DFT results

At the r2SCAN level, Bi3NbO7 (space group P-1) shows an O 2p electron count per atom (filled states) of 5.0 and an O 2p-band center vs. VBM (occupied states) of -2.68 eV.
According to r2SCAN, BaAl3 (space group Pmma) has an average volume per atom of 25.6 Å³ per atom.
According to r2SCAN, AgSbF6 (space group Ia-3) has a bulk-to-shear modulus ratio of 2.84, a longitudinal speed of sound of 3.25 km s⁻¹, a S-wave velocity V_S of 1.59 km s⁻¹, an average acoustic velocity of 1.79 km s⁻¹, a Debye temperature (Θ_D) of 219 K and a minimum lattice thermal conductivity of 0.61 W/m-K.
According to r2SCAN, ScHfIn (space group I4mm) has a magnitude of the Hf quadrupole coupling constant of 1214 MHz, a highest NQR transition frequency for Hf of 260 MHz, an EFG tensor eigenvalue V_zz for In of -8.16 ×10²¹ V/m², an electric field gradient asymmetry η at the indium nucleus of 0.00, a magnitude of the In quadrupole coupling constant of 152 MHz and a highest NQR transition frequency for In of 25.4 MHz.
According to r2SCAN, Sr2AlTaO6 (space group P4/mmm) has a conduction-band effective mass parallel to the ab plane of 0.30 mₑ.
According to r2SCAN, NpTi4S8 (space group R-3m) has a shortest Ti–S bond length of 2.43 Å and a shortest Np–S bond length of 2.73 Å.
At the r2SCAN level, Zr2RhZn2In6 (space group P4/mmm) shows a ħω_p of 4.42 eV, a Fermi-surface rms average of v_F of 6.87 ×10⁵ m/s, a ρλ of 19.1 ×10⁻¹⁶ Ω m², a lowest plasma frequency ω_p of 3.79 eV, a largest principal value of ω_p of 4.71 eV and a ρλ along the most favorable axis of 17.5 ×10⁻¹⁶ Ω m².
According to r2SCAN, Zr2Co2Zn (space group P4/mbm) has an orbital-resolved DOS at E_F for Zr 4d (eV⁻¹ per Zr atom) of 0.73, an orbital-resolved DOS at E_F for Co 3d (eV⁻¹ per Co atom) of 0.42 and an orbital-resolved DOS at E_F for Zn 3d (eV⁻¹ per Zn atom) of 0.012.
According to r2SCAN, Tl2U3NpO12 (space group R-3m) has an electron effective mass m* of 17.00 mₑ.
According to r2SCAN, the 121Sb Mössbauer spectrum of Na3SbO4 (space group P2/c) has a chemical isomer shift of antimony with respect to InSb of 7.37 mm/s, an electric quadrupole interaction parameter eQV_zz for antimony of -3.82 mm/s, an EFG tensor eigenvalue V_zz for Sb of 8.72 ×10²¹ V/m² and an electric field gradient asymmetry η at the antimony nucleus of 0.50.
According to r2SCAN, CoPt12Cu3 (space group P4/mmm) has an orbital-resolved DOS at E_F for Co 3d (eV⁻¹ per Co atom) of 0.49, an orbital-resolved DOS at E_F for Pt 5d (eV⁻¹ per Pt atom) of 0.81 and an orbital-resolved DOS at E_F for Cu 3d (eV⁻¹ per Cu atom) of 0.26.
According to r2SCAN, Hf2ZnAl3 (space group R-3m) has a real part of the dielectric function at 633 nm of 10 and an ε″(633 nm) of 28.
At the HSE06 level, CuMg30MnO32 (space group P4/mmm) shows a calculated VBM–CBM gap of 2.05 eV.
According to r²SCAN+U+rVV10 shifted to the HSE06 gap, MnF6 (space group P-1) has a refractive index n at 22° from [100] (λ = 589 nm) of 1.97, a refractive index n for 589 nm light polarised nearly perpendicular to (010) of 2.65 and a 589 nm refractive index for polarization 14° off the c-axis of 3.19.
At the r2SCAN level, MgTeO4 (space group Pbcn) shows an EFG tensor eigenvalue V_zz for Mg of -0.64 ×10²¹ V/m², an electric field gradient asymmetry η at the magnesium nucleus of 0.96, a magnitude of the Mg quadrupole coupling constant of 3.09 MHz, a highest NQR transition frequency for Mg of 0.824 MHz, an EFG tensor eigenvalue V_zz for Te of 9.06 ×10²¹ V/m² and an electric field gradient asymmetry η at the tellurium nucleus of 0.94.
According to HSE06, CsH (space group Cmcm) has a calculated VBM–CBM gap of 3.46 eV. Experimentally, CsH (Fm-3m) has a band gap of 4.4 eV (at zero pressure).